First-principles data

Compound; Symmetry; experimental value; Theory; Result
In2SCl4; P-1; -; r2SCAN+rVV10; theoretical electronic band gap 2.92 eV
Sc2W3O12; Pbcn; density 4.49 g/cm³; HSE06; "theoretical smallest direct gap 5.85 eV; crystal density 4.37 g/cc; energy relative to the most stable decomposition products -56 meV atom⁻¹"